Crystal	Space group	System	Theory	Result
ordered Sb3Te0.5Se1.5	Pm	ε_biax = +1.2% in the (100) plane	GGA-PBEsol	electronic DOS in a window of about ±0.2 eV centered on the Fermi energy 0.418 states/eV per atom; E_strain 1.652 meV per atom; mean biaxial stress (tension positive) 0.927 GPa
CaMg2Ge2	I4/mmm	on the lattice of BaMg2Ge2	GGA-PBEsol	electronic DOS in a window of about ±0.2 eV centered on the Fermi energy 0.330 states/eV per atom
CoPt7Si2	I4/mmm	-	SOGGA	electronic DOS in a window of about ±0.2 eV centered on the Fermi energy 0.750 states/eV per atom; spin polarization around the Fermi energy -47.62 %; largest on-site spin moment 2.116 μB; magnetocrystalline anisotropy energy (positive for an easy axis) 0.100 meV per atom; MAE per unit volume (positive for easy-axis anisotropy) 1.081 MJ/m³; orbital magnetic moment μ_L of the most magnetic species -0.020 μB
Sc5Sb4S	I4/mmm	-	HSE	electronic DOS in a window of about ±0.2 eV centered on the Fermi energy 0.208 states/eV per atom